DFT results

| crystal | space group | theory | computed electronic band gap [eV] |
|---|---|---|---|
| RbKSn₂O₃ | R-3m, #166 | PBE0@PBE | 2.28 |